Calculated properties

Within vdW-DF-cx, PbSrGe2O6 (P4/mmm, No. 123) (remark: doubtful: the average over energy may be far from the value at the Fermi level itself, and can even change the other way) is found to have a density of states within about 0.4 eV of the Fermi level of 0.024 states/eV per atom.
HfNb3Al2C2 (P3m1) was studied in AM05, where its density of states within about 0.4 eV of the Fermi level equals 0.349 states/eV per atom.
Within DFT-PBEsol, Sn2Si3GeC4 (P3m1, No. 156) is found to have a density of states within about 0.4 eV of the Fermi level of 0.180 states/eV per atom.
MnHfFe4O8 (F-43m, No. 216) was studied in DFT-PBE (remark: not the ground state), where its density of states within about 0.4 eV of the Fermi level equals 0.759 states/eV per atom, its spin polarisation near the Fermi level equals -39.19 % and its largest spin moment on one atom equals 4.068 μB.
Within DFT-PBEsol, tungsten mononitride(10-10) surface (P6_3mc, No. 186) (5.1 Å film) (remark: doubtful) is found to have a density of states within about 0.4 eV of the Fermi level of 0.807 states/eV per atom.
Al on the Cd site (AlCd) in CdPbTe2 (R-3m, No. 166) (14.3% Al) was studied in r2SCAN+SOC, where its density of states within about 0.4 eV of the Fermi level equals 0.158 states/eV per atom.
A neutral H interstitial (H_{i}) in gray antimony (Sb) (32-atom cell) was studied in DFT-PBEsol, where its density of states within about 0.4 eV of the Fermi level equals 0.281 states/eV per atom.
Within DFT-r2SCAN, Zr on the Ti site (ZrTi) (site 6 of 7) in Ti7C3N4 (R3m, No. 160) (14.3% Zr) is found to have a density of states within about 0.4 eV of the Fermi level of 0.301 states/eV per atom.
A neutral vacant S site (VS) (site 7 of 8) in MoW2NbS8 (P3m1, No. 156) (36-atom cell) was studied in GFN1-xTB (tight binding) (remark: doubtful: it relaxed to a cell whose proportions differ from the given one's by over 8%), where its density of states within about 0.4 eV of the Fermi level equals 0.298 states/eV per atom.
A neutral vacant Mo site (VMo) (site 2 of 2) in SnMo3S8 (P-6m2, No. 187) (36-atom cell) was studied in rev-vdW-DF2, where its density of states within about 0.4 eV of the Fermi level equals 0.172 states/eV per atom.
silver tin diselenide (R-3m, No. 166) was studied in WC, where its density of states within about 0.4 eV of the Fermi level equals 0.287 states/eV per atom.
Al10MoW (P312, No. 149) was studied in DFT-PBEsol, where its density of states within about 0.4 eV of the Fermi level equals 0.191 states/eV per atom.